Computed values

ωB97X-D3(BJ) gives gaseous SiH3F⁺ (doublet, in loosely held pieces, cation of: fluorosilane) a Hirshfeld charge on the Si atom of 0.80 e, a least positive Hirshfeld charge on one H atom of 0.05 e, a most positive Hirshfeld charge on one H atom of 0.13 e, a Hirshfeld charge on the F atom of -0.10 e, a Hirshfeld spin population on the Si atom of 0.74 and a lowest Hirshfeld spin population on one H atom of 0.02.
ωB97X-D3(BJ) predicts that gaseous Si(O)MeF (name: fluoro(methyl)oxosilicon) has a Hirshfeld charge on the Si atom of 0.63 e, a Hirshfeld charge on the O atom of -0.47 e, a Hirshfeld charge on the methyl ligand of 0.02 e and a Hirshfeld charge on the F atom of -0.17 e.